DFT results

Compound	Case	Functional	Remark	Cation ⟨q_Bader⟩ in cation layer 13 [e]	Cation ⟨q_Bader⟩ in cation layer 14 [e]	Cation ⟨q_Bader⟩ in cation layer 15 [e]	Cation ⟨q_Bader⟩ in cation layer 16 [e]	Cation ⟨q_Bader⟩ in cation layer 17 [e]
ferroelectric t-PbZr0.5Ti0.5O3(001) (P4mm) between (001)-oriented aluminum plates with no voltage across them	17 cation planes thick, ending in (Zr,Ti)O2, ordered alloy, fcc Al strained to fit the film, abrupt single-domain model, planes counted from the interface that the polarization points away from	r2SCAN+rVV10	not checked against measurements	2.45	1.40	2.45	1.40	2.16
ferroelectric t-BaTiO3(001) (P4mm) between (001)-oriented silver plates with no voltage across them	17 cation planes thick, ending in TiO2, fcc Ag strained to fit the film, abrupt single-domain model, planes counted from the interface that the polarization points away from	r2SCAN+rVV10	not checked against measurements	2.26	1.56	2.27	1.56	2.21
FE BaTiO3 (tetragonal, P4mm, (001) orientation) contacted on both sides by TiN(001) electrodes shorted together	17 cation planes thick, ending in BaO, rock-salt TiN strained to fit the film, abrupt single-domain model, planes counted from the interface that the polarization points away from	r2SCAN+rVV10	not checked against measurements; the electrode is strained by up to 6.1%	1.56	2.28	1.56	2.26	1.53
P4mm PbZr0.5Ti0.5O3(001) ferroelectric capacitor with NbO2-terminated SrNbO3(001) top and bottom electrodes in short circuit	17 cation planes thick, ending in PbO, ordered alloy, cubic perovskite SrNbO3 strained to fit the film, abrupt single-domain model, planes counted from the interface that the polarization points away from	r2SCAN+rVV10	not checked against measurements	1.38	2.43	1.34	2.38	1.30
a shorted capacitor of tetragonal (P4mm) KNbO3 (001) between TiC(001) electrodes	17 cation planes thick, ending in NbO2, rock-salt TiC strained to fit the film, abrupt single-domain model, planes counted from the interface that the polarization points away from	r2SCAN+rVV10	not checked against measurements; the electrode is strained by up to 8.1%	2.84	0.83	2.83	0.83	2.61
P4mm BaTiO3(001) ferroelectric capacitor with SrO-terminated SrRuO3(001) top and bottom electrodes in short circuit	17 cation planes thick, ending in TiO2, cubic perovskite SrRuO3 strained to fit the film, abrupt single-domain model, with Zr in place of all the outermost cations at its top interface, polarized toward the top interface, planes counted from the interface that the polarization points away from	r2SCAN+rVV10	not checked against measurements	2.30	1.56	2.30	1.56	2.61
a shorted capacitor of tetragonal (P4mm) KNbO3 (001) between V(001) electrodes	17 cation planes thick, ending in NbO2, bcc V strained to fit the film, abrupt single-domain model, planes counted from the interface that the polarization points away from	r2SCAN+rVV10	not checked against measurements; the electrode is strained by up to 5.8%	2.86	0.83	2.84	0.84	2.02
FE PbTiO3 (tetragonal, P4mm, (001) orientation) contacted on both sides by VN(001) electrodes shorted together	17 cation planes thick, ending in PbO, rock-salt VN strained to fit the film, abrupt single-domain model, planes counted from the interface that the polarization points away from	r2SCAN+rVV10	not checked against measurements; the electrode is strained by up to 5.3%	1.43	2.28	1.42	2.27	1.06
a shorted capacitor of tetragonal (P4mm) PbZr0.5Ti0.5O3 (001) between Pt(001) electrodes	17 cation planes thick, ending in (Zr,Ti)O2, ordered alloy, fcc Pt strained to fit the film, abrupt single-domain model, planes counted from the interface that the polarization points away from	r2SCAN+rVV10	not checked against measurements	2.46	1.40	2.45	1.40	2.31
a shorted capacitor of tetragonal (P4mm) KNbO3 (001) between Co-ended CoAl(001) electrodes	17 cation planes thick, ending in KO, CsCl-type CoAl strained to fit the film, abrupt single-domain model, planes counted from the interface that the polarization points away from	r2SCAN+rVV10	not checked against measurements	0.83	2.86	0.83	2.81	0.77
FE KNbO3 (tetragonal, P4mm, (001) orientation) between the Ni-terminated faces of two NiAl(001) electrodes shorted together	17 cation planes with NbO2 outermost, NiAl (structure type CsCl) strained to the film's in-plane cell, sharp-interface monodomain model, planes indexed across the film from the tail to the head of P	r2SCAN+rVV10	not checked against measurements	2.84	0.83	2.82	0.83	2.43
P4mm PbTiO3(001) ferroelectric capacitor with SrO-terminated SrRuO3(001) top and bottom electrodes in short circuit	17 cation planes thick, ending in TiO2, cubic perovskite SrRuO3 strained to fit the film, abrupt single-domain model, with Zr in place of all the outermost cations at its top interface, polarized away from the top interface, planes counted from the interface that the polarization points away from	r2SCAN+rVV10	not checked against measurements	2.31	1.43	2.30	1.43	2.28
P4mm KNbO3(001) ferroelectric capacitor with SrO-terminated SrIrO3(001) top and bottom electrodes in short circuit	17 cation planes thick, ending in NbO2, cubic perovskite SrIrO3 strained to fit the film, abrupt single-domain model, planes counted from the interface that the polarization points away from	r2SCAN+rVV10	not checked against measurements	2.85	0.83	2.85	0.83	2.80
a shorted capacitor of tetragonal (P4mm) PbTiO3 (001) between Pt(001) electrodes	17 cation planes thick, ending in TiO2, fcc Pt strained to fit the film, abrupt single-domain model, planes counted from the interface that the polarization points away from	r2SCAN+rVV10	not checked against measurements	2.29	1.43	2.29	1.43	2.12
a shorted capacitor of tetragonal (P4mm) BaTiO3 (001) between Ru-ended RuAl(001) electrodes	17 cation planes thick, ending in BaO, CsCl-type RuAl strained to fit the film, abrupt single-domain model, planes counted from the interface that the polarization points away from	r2SCAN+rVV10	not checked against measurements; the electrode is strained by up to 5.9%	1.56	2.29	1.56	2.26	1.42
ferroelectric t-PbTiO3(001) (P4mm) between (001)-oriented palladium plates with no voltage across them	17 cation planes thick, ending in TiO2, fcc Pd strained to fit the film, abrupt single-domain model, planes counted from the interface that the polarization points away from	r2SCAN+rVV10	not checked against measurements	2.30	1.43	2.30	1.43	2.10
FE BaTiO3 (tetragonal, P4mm, (001) orientation) between the Rh-terminated faces of two RhAl(001) electrodes shorted together	17 cation planes with BaO outermost, RhAl (structure type CsCl) strained to the film's in-plane cell, sharp-interface monodomain model, planes indexed across the film from the tail to the head of P	r2SCAN+rVV10	not checked against measurements; the electrode is strained by up to 5.7%	1.56	2.29	1.56	2.27	1.50
ferroelectric t-KNbO3(001) (P4mm) between (001)-oriented palladium plates with no voltage across them	17 cation planes thick, ending in NbO2, fcc Pd strained to fit the film, abrupt single-domain model, planes counted from the interface that the polarization points away from	r2SCAN+rVV10	not checked against measurements	2.85	0.83	2.84	0.83	2.53
ferroelectric t-KNbO3(001) (P4mm) between (001)-oriented silver plates with no voltage across them	17 cation planes thick, ending in KO, fcc Ag strained to fit the film, abrupt single-domain model, planes counted from the interface that the polarization points away from	r2SCAN+rVV10	not checked against measurements	0.83	2.87	0.83	2.84	0.80